compound	symmetry	case	theory	calculated band gap [eV]
POF	P21	-	r2SCAN+D3(BJ)	4.28
BiInCs2Br6	Fm-3m	+2% biaxial strain in the (001) plane, other dimensions held	GW (G0W0@r2SCAN)	2.22